hydroxylated β-Ga2O3(010) at a terminal OH coverage of 5.8 nm⁻² and a bridging OH coverage of 5.8 nm⁻², Ga atom (in C2H5Ga; bonded to C, and to 4 O of the surface) of the adsorbed product of the step O-H* + O-GaEt2* → (O)2GaEt* + C2H6 (earlier: GaEt3 binds at O-H and loses Et as C2H6), adsorbate coverage of 0.73 per nm² | HSE06 ΔSCF on r2SCAN+rVV10 geometries (remark: its lab check passed, but had no case like this; the product may have lower forms) | ΔEB(Ga 2p3/2) relative to the substrate line: -0.47 eV
clean In0.5Ga0.5As(110) surface, surface Ga atom (bonded to 3 As, and to O of the adsorbate; 0.6 Å below the adsorbate-free surface's top heavy atom) beside intact adsorbed HCOOH, adsorbate coverage of 0.69 per nm² | r2SCAN ΔSCF on r2SCAN+rVV10 geometries (remark: its lab check passed, but had no case like this; the alloy is an ordered stand-in) | ΔEB(Ga 2p3/2) relative to the substrate line: 0.16 eV | initial-state component of the Ga 2p3/2 binding energy shift with respect to the substrate line: -0.18 eV | Ga 2p3/2 final-state shift vs. the substrate line: 0.34 eV
bare GaN(10-10), surface Ga atom (bonded to 3 N, and to O of the adsorbate; level with the adsorbate-free surface's top heavy atom; Ga-N 1.91 to 1.98 Å, Ga-adsorbate O 1.87 Å) beside reacted hexafluoroacetylacetone (enol) (split into C5HF6O2 (on Ga and N) and H (on N)), coverage 1.01 per nm² | HSE06 ΔSCF on r2SCAN+rVV10 geometries (remark: its lab check passed, but had no case like this; other products may be lower) | ΔEB(Ga 2p3/2) relative to the substrate line: 0.80 eV